Calculated properties

formula, system, method, remark, tilt angle of the tails relative to the surface normal [degrees]
bare Co(0001), "ordered monolayer of the phosphonic acid C4H11O3P (R-PO(OH)2 → RPO3H* + ½ H2, R = butyl), 3.17 molecules per nm², 1 per cell", rev-vdW-DF2, this kind of calculation missed its lab check; such tilts were far too large, 79